Simulation summary

Compound  Space group  Case  Method  Remark  Result
Pt5Ni2  I4/mmm, tetragonal  -  r²SCAN  -  density of electronic states g(E) within roughly 0.2 eV on either side of the Fermi level 1.225 states/eV per atom; spin polarization around the Fermi energy -26.33 %; largest on-site spin moment 0.828 Bohr magnetons
Mo2Ir3Ni3  P-6m2, hexagonal  -  HSE06  -  density of electronic states g(E) within roughly 0.2 eV on either side of the Fermi level 0.437 states/eV per atom
Ti2MoCo  Fm-3m  -  r²SCAN  -  density of electronic states g(E) within roughly 0.2 eV on either side of the Fermi level 0.948 states/eV per atom; average Fermi velocity 3.279 10⁵ m/s
V2Sn  I4/mmm  -  vdW-DF-C09  -  density of electronic states g(E) within roughly 0.2 eV on either side of the Fermi level 0.659 states/eV per atom; average Fermi velocity 3.358 10⁵ m/s
Pd3Sn  P63/mmc, hexagonal  using the Ni3Sn cell parameters  r²SCAN  -  density of electronic states g(E) within roughly 0.2 eV on either side of the Fermi level 0.248 states/eV per atom
Y2RuZnC  P4/mmm  -  r²SCAN  -  density of electronic states g(E) within roughly 0.2 eV on either side of the Fermi level 0.268 states/eV per atom
MnAg3  P4/nmm, tetragonal  -  r²SCAN  -  density of electronic states g(E) within roughly 0.2 eV on either side of the Fermi level 0.445 states/eV per atom; spin polarization around the Fermi energy -33.10 %; largest on-site spin moment 3.785 Bohr magnetons
AuCu5Sn2  Pmm2, orthorhombic  -  TPSS  -  density of electronic states g(E) within roughly 0.2 eV on either side of the Fermi level 0.263 states/eV per atom
La3ZnN  P4/mmm, tetragonal  -  PBEsol  -  density of electronic states g(E) within roughly 0.2 eV on either side of the Fermi level 0.861 states/eV per atom; G_Hill 32.44 GPa; Young's modulus (Voigt–Reuss–Hill average) 82.77 GPa; elastic stiffness c11 99.63 GPa; elastic stiffness c12 53.63 GPa; elastic stiffness c13 36.03 GPa
Ni2Te3  R-3  -  r2SCAN+rVV10  -  density of electronic states g(E) within roughly 0.2 eV on either side of the Fermi level 0.540 states/eV per atom
Mn2Rh3Ge  P-3m1, trigonal  at a pressure of 3 GPa  r²SCAN  -  density of electronic states g(E) within roughly 0.2 eV on either side of the Fermi level 0.250 states/eV per atom; spin polarization around the Fermi energy 55.28 %; largest on-site spin moment 3.921 Bohr magnetons; orbital moment m_orb of the most strongly magnetic element 0.014 Bohr magnetons
RuPt2NiAl4  Cmmm, orthorhombic  (010)-plane biaxial strain: +2%, cell clamped out of plane  LDA  -  density of electronic states g(E) within roughly 0.2 eV on either side of the Fermi level 0.406 states/eV per atom
V2PdAu  P4/mmm, tetragonal  -  r²SCAN  -  density of electronic states g(E) within roughly 0.2 eV on either side of the Fermi level 1.005 states/eV per atom; average Fermi velocity 3.024 10⁵ m/s; G_Hill 92.88 GPa; Young's modulus (Voigt–Reuss–Hill average) 242.3 GPa; elastic stiffness c11 272.6 GPa; elastic stiffness c12 197.4 GPa
FeNiAu2  P4mm, tetragonal  -  PBEsol+SOC  -  density of electronic states g(E) within roughly 0.2 eV on either side of the Fermi level 0.825 states/eV per atom; largest on-site spin moment 2.799 Bohr magnetons; largest magnitude of the atomic orbital moment μL 0.062 Bohr magnetons
Ni2SSe2  R-3m, rhombohedral  at a pressure of 6 GPa  rev-vdW-DF2  -  density of electronic states g(E) within roughly 0.2 eV on either side of the Fermi level 0.601 states/eV per atom
In3PSb2  P4/mmm, tetragonal  -  LDA  -  density of electronic states g(E) within roughly 0.2 eV on either side of the Fermi level 0.535 states/eV per atom
TiWNi2Si4  P2/m, monoclinic  -  LAK  -  density of electronic states g(E) within roughly 0.2 eV on either side of the Fermi level 0.414 states/eV per atom
Y3CoZn2  P4/mmm, tetragonal  -  LDA  doubtful  density of electronic states g(E) within roughly 0.2 eV on either side of the Fermi level 0.855 states/eV per atom
ordered ZrS1.5Se0.5  Fmm2, orthorhombic  at a pressure of 12 GPa  r2SCAN+D3(BJ)  -  density of electronic states g(E) within roughly 0.2 eV on either side of the Fermi level 0.394 states/eV per atom
Ir3Te2  R32, rhombohedral  -  LDA  -  density of electronic states g(E) within roughly 0.2 eV on either side of the Fermi level 0.826 states/eV per atom
PdPt2AsTe  P21/m, monoclinic  using the PdNi2AsTe cell parameters  PBEsol  -  density of electronic states g(E) within roughly 0.2 eV on either side of the Fermi level 0.521 states/eV per atom
rock-salt indium(III) phosphide  Fm-3m, cubic  uniaxial strain ε = +1.6% along [110]  HSE06  -  density of electronic states g(E) within roughly 0.2 eV on either side of the Fermi level 0.419 states/eV per atom; average Fermi velocity 8.130 10⁵ m/s; strain-induced change in total energy 1.200 meV atom⁻¹; stress along the uniaxial loading direction (positive for tension) 1.397 GPa
CoAg2Cu  P4/mmm, tetragonal  -  BEEF-vdW  -  density of electronic states g(E) within roughly 0.2 eV on either side of the Fermi level 0.726 states/eV per atom; G_Hill 37.18 GPa; Young's modulus (Voigt–Reuss–Hill average) 99.40 GPa; elastic stiffness c11 171.5 GPa; elastic stiffness c12 52.05 GPa; elastic stiffness c13 86.15 GPa
FeCo8  I4/mmm, tetragonal  uniaxial strain ε = +1.6% along [100]  PBEsol  -  density of electronic states g(E) within roughly 0.2 eV on either side of the Fermi level 1.056 states/eV per atom; spin polarization around the Fermi energy -69.70 %; largest on-site spin moment 2.557 Bohr magnetons; strain-induced change in total energy 2.199 meV atom⁻¹; stress along the uniaxial loading direction (positive for tension) 4.182 GPa
ZrRuMnAl  F-43m, cubic  uniaxial strain ε = +1.6% along [001]  r²SCAN  -  density of electronic states g(E) within roughly 0.2 eV on either side of the Fermi level 0.776 states/eV per atom; average Fermi velocity 2.762 10⁵ m/s; spin polarization around the Fermi energy -32.80 %; largest on-site spin moment 3.410 Bohr magnetons
Ni7Ga  I4/mmm, tetragonal  using the Fe7Ga cell parameters  HSEsol  -  density of electronic states g(E) within roughly 0.2 eV on either side of the Fermi level 0.316 states/eV per atom; spin polarization around the Fermi energy -22.57 %; largest on-site spin moment 0.949 Bohr magnetons
Mn3Co4Al  Cmmm, orthorhombic  (001)-plane biaxial strain: +2.25%  r²SCAN  -  density of electronic states g(E) within roughly 0.2 eV on either side of the Fermi level 0.617 states/eV per atom; spin polarization around the Fermi energy 66.95 %; largest on-site spin moment 3.013 Bohr magnetons
AgTeS2  Pmn21, orthorhombic  (010)-plane biaxial strain: +1%  LDA  doubtful: the average over energy may be far from the value at the Fermi level itself, and can even change the other way  density of electronic states g(E) within roughly 0.2 eV on either side of the Fermi level 0.217 states/eV per atom
Zr4NiCu  I422  -  r²SCAN  -  density of electronic states g(E) within roughly 0.2 eV on either side of the Fermi level 0.997 states/eV per atom
Co3Al2  P4/mmm, tetragonal  -  rSCAN  -  density of electronic states g(E) within roughly 0.2 eV on either side of the Fermi level 0.499 states/eV per atom; spin polarization around the Fermi energy -36.31 %; largest on-site spin moment 2.058 Bohr magnetons
LaRhNiSnSb  P4/nmm, tetragonal  -  OFR2  -  density of electronic states g(E) within roughly 0.2 eV on either side of the Fermi level 0.626 states/eV per atom
YRuPO  P4/nmm, tetragonal  (001)-plane biaxial strain: -1%  PBEsol  -  density of electronic states g(E) within roughly 0.2 eV on either side of the Fermi level 0.299 states/eV per atom; strain-induced change in total energy 2.528 meV atom⁻¹; mean in-plane normal stress in the tension-positive convention -2.557 GPa